Simulation summary

Q: What does r²SCAN on r²SCAN+rVV10 geometries give for a C atom (in CHOS; bonded to H, O and S) of reacted COS (turned into CHOS (with H from the slab, on Ru)) on 1 ML H(fcc)/Ru(0001) (coverage 0.99 per nm²) (remark: other products may be lower)?
A: The net Bader charge of the carbon atom in the ground state is 0.99 e, the Bader charge on C in the core-hole state, including the charge of the hole is 0.03 e and the number of electrons gained by the adsorbate on core-hole formation from Bader analysis, which overestimates the charge transfer is 0.91.

Q: What does r²SCAN on r²SCAN+rVV10 geometries give for a C atom (bonded to 2 H, O and C; one of 3 alike) of gaseous triethoxoantimony (Sb(OEt)3) (isolated molecule)?
A: The net Bader charge of the carbon atom in the ground state is 0.51 e, the Bader charge on C in the core-hole state, including the charge of the hole is -0.57 e and the range (max − min) of C 1s shifts over like atoms in the initial-state approximation is 0.24 eV.

Q: What does r²SCAN on r²SCAN+rVV10 geometries give for a C atom (bonded to 3 H and C; one of 2 alike) of intact adsorbed AlMe2(OiPr) on bare alpha-Al2O3 (0001) (coverage 0.73 per nm²) (remark: at best metastable, as a reacted form is lower)?
A: The net Bader charge of the carbon atom in the ground state is -0.02 e, the Bader charge on C in the core-hole state, including the charge of the hole is -1.11 e, the number of electrons gained by the adsorbate on core-hole formation from Bader analysis, which overestimates the charge transfer is 0.09 and the range (max − min) of C 1s shifts over like atoms in the initial-state approximation is 0.23 eV.

Q: What does r²SCAN on r²SCAN+rVV10 geometries give for a C atom (bonded to H and 2 C, and to Cu of the surface; one of 4 alike) of intact adsorbed CpH on bare Cu(111) (coverage 1.14 per nm²)?
A: The net Bader charge of the carbon atom in the ground state is -0.14 e, the Bader charge on C in the core-hole state, including the charge of the hole is -1.21 e, the number of electrons gained by the adsorbate on core-hole formation from Bader analysis, which overestimates the charge transfer is 0.88 and the range (max − min) of C 1s shifts over like atoms in the initial-state approximation is 0.23 eV.

Task: estimate the r²SCAN on r²SCAN+rVV10 geometries result for a C atom (bonded to 2 H, N and C; one of 2 alike) of intact adsorbed SiH3(NEt2) on bare CoSi2(111), ending in a Si-Co-Si trilayer (coverage 0.91 per nm²) (remark: at best metastable, as a reacted form is lower).
Answer: net Bader charge of the carbon atom in the ground state 0.25 e, Bader charge on C in the core-hole state, including the charge of the hole -0.79 e, number of electrons gained by the adsorbate on core-hole formation from Bader analysis, which overestimates the charge transfer 0.35 and range (max − min) of C 1s shifts over like atoms in the initial-state approximation 0.06 eV

Task: estimate the r²SCAN on r²SCAN+rVV10 geometries result for a C atom (bonded to H, N and C; one of 2 alike) of intact adsorbed pyridine on bare GaAs(110) (coverage 0.74 per nm²).
Answer: net Bader charge of the carbon atom in the ground state 0.52 e

Q: What does r²SCAN on r²SCAN+rVV10 geometries give for a C atom (in C8H13Pt; bonded to 3 H and Pt; one of 2 alike) of the adsorbed product of the step Pt(MeCp)Me3 → Pt(MeCp)Me2* + Me* on clean Ir(111) surface (coverage 0.98 per nm²) (remark: the product may have lower forms)?
A: The net Bader charge of the carbon atom in the ground state is -0.13 e, the Bader charge on C in the core-hole state, including the charge of the hole is -1.07 e and the number of electrons gained by the adsorbate on core-hole formation from Bader analysis, which overestimates the charge transfer is 0.82.

Task: estimate the r²SCAN on r²SCAN+rVV10 geometries result for a C atom (bonded to 2 O and C, and to O of the surface) of intact adsorbed CF3COOH on hydroxylated monoclinic HfO2(-111), with 2.3 terminal OH and 2.3 bridging OH per nm² (coverage 0.76 per nm²) (remark: at best metastable, as a reacted form is lower; a bond of the surface opens).
Answer: net Bader charge of the carbon atom in the ground state 1.74 e, Bader charge on C in the core-hole state, including the charge of the hole 0.54 e and number of electrons gained by the adsorbate on core-hole formation from Bader analysis, which overestimates the charge transfer 0.69

Task: estimate the r²SCAN on r²SCAN+rVV10 geometries result for a C atom (in a molecule with no bond to the surface; bonded to 3 H and C) of intact adsorbed HexSH on a-SiO2 (4.1 OH/nm²) (coverage 0.69 per nm²) (remark: one small patch, and a learned potential made the glass; the surface is metastable, as it has a lower form).
Answer: net Bader charge of the carbon atom in the ground state -0.01 e, Bader charge on C in the core-hole state, including the charge of the hole -1.12 e and number of electrons gained by the adsorbate on core-hole formation from Bader analysis, which overestimates the charge transfer 0.04

Q: What does r²SCAN on r²SCAN+rVV10 geometries give for a C atom (in C7H18NSi, which has no bond to the surface; bonded to 2 H, N and C; one of 2 alike) of reacted trimethyl(pyrrolidino)silane (turned into C7H18NSi (with H from the slab, with no bond to the surface)) on O-terminated TiN(111) (1 ML of O on the sites of the next N layer, with H on one third of the O atoms) (coverage 1.08 per nm²) (remark: an idealized termination; other products may be lower; the hole is probably overscreened in this small cell; a charge-transfer final state, so the main line may lie higher)?
A: The Bader charge on C in the core-hole state, including the charge of the hole is -0.79 e and the number of electrons gained by the adsorbate on core-hole formation from Bader analysis, which overestimates the charge transfer is 0.59.

Q: What does r²SCAN on r²SCAN+rVV10 geometries give for a C atom (in C2H6N; bonded to 3 H and N; one of 2 alike) of the adsorbed product of the step SiMe3* → SiMe2* + Me* (earlier: SiMe3(NMe2) dissociates at its bond to NMe2) on clean Al(111) surface (coverage 0.91 per nm²) (remark: the product may have lower forms)?
A: The net Bader charge of the carbon atom in the ground state is 0.30 e, the Bader charge on C in the core-hole state, including the charge of the hole is -0.81 e and the number of electrons gained by the adsorbate on core-hole formation from Bader analysis, which overestimates the charge transfer is 0.42.

Q: What does r²SCAN on r²SCAN+rVV10 geometries give for a C atom (bonded to 3 H and Ga, and to Al of the surface) of intact adsorbed GaMe3 on clean AlN(10-10) surface (coverage 1.08 per nm²) (remark: partly dissociated, with a bond stretched by over 18%; at best metastable, as a reacted form is lower)?
A: The net Bader charge of the carbon atom in the ground state is -0.74 e, the Bader charge on C in the core-hole state, including the charge of the hole is -1.38 e and the number of electrons gained by the adsorbate on core-hole formation from Bader analysis, which overestimates the charge transfer is 0.18.